DFT-r2SCAN gives cubic Zr4N (space group Pm-3m) a mean Bader charge on zirconium atoms of 0.51 e and a mean Bader charge on nitrogen atoms of -2.04 e.
r²SCAN+rVV10 gives CaSc2Po4 (space group P2/m) a valence-band separation E_v1 − E_v2 of 0.01 eV.